With r2SCAN, we obtain for Ag5Pd6Sb in Immm a calculated band gap of 0.00 eV.